DFT results

formula  symmetry  functional  remark  energy of mixing from Ti2Br5I and Hf2Br5I in the Amm2 structure [meV/atom]
monoclinic Br10Hf3I2Ti  #8  LDA  doubtful: it includes the strain energy of another functional's geometry  -5.545